First-principles data

GGA-PBEsol gives CuCrTe2 in #166 a calculated electronic band gap of 0.0 eV.
EAM (force field) gives Co5Ni2 in #12 (remark: without LO-TO splitting) a highest Γ-point phonon frequency of 296 1/cm.
GGA-PBEsol predicts that UCo2Ge2 in #139 (+1.6% equibiaxial strain in (001)) (remark: without LO-TO splitting) has a highest Γ-point phonon frequency of 299 1/cm.
DFT-LDA predicts that ordered Ti0.5Zr0.5N in #187 (remark: doubtful: it includes the strain energy of another functional's geometry) has an E_form of -2.3 eV per atom.